the reaction HF* → F* + H* on Mo(321) precovered with 10.8 F per nm², 1.11 nm² cell / rev-vdW-DF2 (remark: the barrier may be too high, as the path starts above the reactants' lowest state) / F-H distance in the transition state (breaking bond): 1.18 Å / magnitude of the transition state's imaginary frequency (rigid slab): 948 cm-1 / net Bader charge on the adsorbate in the transition state: -0.42 e / zero-point correction to the forward barrier: -0.18 eV